First-principles data

Crystal & Symmetry & System & Theory & net spin within the atom's Voronoi cell [electrons] \\
\hline
monoclinic HfO2 & P21/c & Nb on Hf's site next to Sr on Hf's site, charge -2, spin 1/2, about C1 symmetry, nucleus: O with 1 Nb at 2.04 Å and 2 Hf at 2.06 to 2.12 Å, 2.04 Å from the atom with the most spin & r2SCAN on HSE06 geometries & 0.035 \\